Simulation summary

r²SCAN predicts that AlCa2Cu2 in No. 15 has a number of 3d electrons per copper atom in filled states of 9.8, a normalized first moment of the occupied Cu 3d projected density of states about EF of -3.11 eV, a number of 3p electrons per aluminum atom in filled states of 3.3 and a normalized first moment of the occupied Al 3p projected density of states about EF of -1.97 eV. r²SCAN gives MoTi in No. 65 a resistivity–mean free path product along the worst axis of 21.6 ×10⁻¹⁶ Ω m².